DFT results

Crystal & Symmetry & System & Theory & Stiffness of the softest long-wavelength acoustic wave (at 24% biaxial strain) [GPa] \\
\hline
carborundum & No. 216 & in biaxial tension in (100), equal strains in the plane, free along its normal & r2SCAN meta-GGA & 20.1 \\